Task: estimate the r²SCAN+rVV10 with HSE06 band edges result for the TaN (110)/1L-SnO junction (remark: the sheet didn't stay whole; this method failed a lab check: a barrier's change between two contacts, against spectra).
Answer: φBn 1.797 eV and φBp 2.192 eV

Task: estimate the r²SCAN+rVV10 with HSE06 band edges result for a RuAl (110)/baddeleyite-type HfO2 (111) stack.
Answer: φBn 2.03 eV

Q: What does r²SCAN with HSE06 band edges give for CoSi on diamond(110) (remark: this method failed its lab check)?
A: The φBn is 4.26 eV and the φBp is 1.04 eV.

Task: estimate the r²SCAN+rVV10 with HSE06 band edges result for the AuIn2 (111)/1L-PtSe2 junction (remark: this method failed a lab check: a barrier's change between two contacts, against spectra).
Answer: φBn 0.788 eV and φBp 0.953 eV

Q: What does r²SCAN with HSE06 band edges give for the 3C-SiC (110)/PtZn interface (remark: this method failed its lab check)?
A: The φBn is 0.68 eV and the φBp is 1.54 eV.

Q: What does r²SCAN with HSE06 band edges give for the O-terminated diamond (110)/PtAl2 interface (remark: this method failed its lab check)?
A: The φBn is 3.72 eV and the φBp is 1.58 eV.

Task: estimate the r²SCAN with HSE06 band edges result for ScGa2 on AlGaSb2(110) (remark: this method failed its lab check).
Answer: φBn 0.33 eV and φBp 0.52 eV

Task: estimate the r²SCAN+rVV10 with HSE06 band edges result for the Cu3Au (111)/1L-PtS2 junction (remark: this method failed a lab check: a barrier's change between two contacts, against spectra).
Answer: φBn 0.968 eV and φBp 1.682 eV

Q: What does r²SCAN+rVV10 with HSE06 band edges give for an Ag (111)/BAs (110) stack?
A: The φBn is 1.54 eV.

Task: estimate the r²SCAN with HSE06 band edges result for the CdSe (10-10)/YC2 interface (remark: this method failed its lab check).
Answer: φBn -0.42 eV and φBp 1.83 eV

Q: What does r²SCAN+rVV10 with HSE06 band edges give for Rh(001) on Zr-ended CaZrO3(010) (orthorhombic perovskite structure)?
A: The φBn is 2.74 eV.

Q: What does r²SCAN+rVV10 with HSE06 band edges give for a LaB6 (111) [Pm-3m]/CaGa4O7 (110) [C2/c] Schottky contact (remark: this method failed a lab check: a barrier's change between two metals on one substrate)?
A: The φBn is 0.77 eV and the φBp is 3.71 eV.

Task: estimate the r²SCAN with HSE06 band edges result for the InGaAs2 (110)/α-FeSi2 interface (remark: this method failed a lab check: a barrier's change between two contacts on one III–V crystal; this method failed a lab check: a barrier's change between two nitrides or other such compounds on Si or Ge).
Answer: φBn 0.06 eV and φBp 0.46 eV

Task: estimate the r²SCAN with HSE06 band edges result for the H-terminated diamond (100)/ZrRu interface (remark: this method failed its lab check).
Answer: φBn 3.59 eV and φBp 1.70 eV

Q: What does r²SCAN with HSE06 band edges give for the Ga2AsSb (001)/TaC interface (remark: this method failed a lab check: a barrier's change between two contacts on one III–V crystal; this method failed a lab check: a barrier's change between two nitrides or other such compounds on Si or Ge)?
A: The φBn is 0.05 eV and the φBp is 0.36 eV.

Q: What does r²SCAN with HSE06 band edges give for the AlSb (110)/LaB6 interface (remark: this method failed its lab check)?
A: The φBn is 1.02 eV and the φBp is 0.55 eV.

Q: What does r²SCAN+rVV10 with HSE06 band edges give for Rh(111) on Ta2O5(100) (B-type pentoxide structure)?
A: The φBn is 1.15 eV.

Q: What does r²SCAN with HSE06 band edges give for PtIn2 on GaN(0001) (remark: this method failed its lab check)?
A: The φBn is 0.97 eV and the φBp is 2.18 eV.

Q: What does DFT-HSE06 give for Ga in place of Ge or Si at the interface of CoSi2(001) on Si0.5Ge0.5(001) (1.62×10¹⁴ per cm²) (remark: another sort of site lies lower; an idealized interface; the same calculation in r2SCAN failed its lab check)?
A: The Schottky barrier height for electrons is 0.75 eV and the ΦBp is 0.18 eV.

Q: What does r²SCAN with HSE06 band edges give for the AlGaAs2 (001)/Y3Ge5 interface (remark: this method failed a lab check: a barrier's change between two contacts on one III–V crystal; this method failed a lab check: a barrier's change between two nitrides or other such compounds on Si or Ge)?
A: The φBn is 0.54 eV and the φBp is 1.20 eV.

Q: What does r²SCAN with hybrid band edges give for the a-Si0.8Zr0.2O2/1L-MoS2 heterojunction (remark: a learned potential made the glass; this method failed its lab check)?
A: The electron injection barrier is 2.997 eV and the hole injection barrier is 3.896 eV.

Task: estimate the r²SCAN+rVV10 with HSE06 band edges result for I4/mmm NbGa3(001) on I41/amd TiO2(112) (remark: this method failed a lab check: a barrier's change between two metals on one substrate).
Answer: φBn 0.26 eV and φBp 3.33 eV

Task: estimate the r²SCAN+rVV10 with HSE06 band edges result for a LaRh2 (110) [Fd-3m]/RbTmS2 (10-11) [R-3m] Schottky contact (remark: this method failed a lab check: a barrier's change between two metals on one substrate; 4f levels left out).
Answer: φBn 0.43 eV and φBp 2.75 eV

Q: What does r²SCAN with hybrid band edges give for the a-Al0.5Hf0.5O1.27N0.32/Si heterojunction (remark: a learned potential made the glass; this method failed its lab check)?
A: The electron injection barrier is 1.134 eV and the hole injection barrier is 3.261 eV.

Q: What does r²SCAN+rVV10 with HSE06 band edges give for a TaC (100) [Fm-3m]/TlF (001) [Pbcm] Schottky contact (remark: this method failed a lab check: a barrier's change between two metals on one substrate)?
A: The φBn is 0.30 eV and the φBp is 3.19 eV.

Q: What does r²SCAN+rVV10 with HSE06 band edges give for the Rh (110)/1L-arsenene junction (remark: the sheet didn't stay whole; this method failed a lab check: a barrier's change between two contacts, against spectra)?
A: The φBn is 0.978 eV and the φBp is 1.127 eV.

Q: What does r²SCAN with HSE06 band edges give for the GaN (10-10)/MgB2 interface (remark: this method failed its lab check)?
A: The φBn is 1.59 eV and the φBp is 1.57 eV.

Task: estimate the r²SCAN+rVV10 with HSE06 band edges result for a Co2MnAl (100) [Fm-3m]/InGaN2 (100) [Pmc21] [wurtzite (11-20)] Schottky contact (remark: this method failed a lab check: a barrier's change between two metals on one substrate).
Answer: φBn -0.11 eV and φBp 1.70 eV

Task: estimate the r²SCAN with HSE06 band edges result for the Si (111)/NiSi2 interface, with segregated Mg (remark: this method failed its lab check).
Answer: φBn 0.66 eV and φBp 0.46 eV

Task: estimate the r²SCAN+rVV10 with HSE06 band edges result for a Sc5Si3 (0001) [P63/mcm]/C (111) [Fd-3m] Schottky contact (remark: this method failed a lab check: a barrier's change between two metals on one substrate).
Answer: φBn 4.13 eV and φBp 1.18 eV

Task: estimate the r²SCAN with HSE06 band edges result for RhGa on Ge(111) (remark: this method failed its lab check).
Answer: φBn 0.71 eV and φBp -0.06 eV

Q: What does r²SCAN with HSE06 band edges give for the Ge (110)/PdCu interface (remark: this method failed its lab check)?
A: The φBn is 0.65 eV and the φBp is 0.00 eV.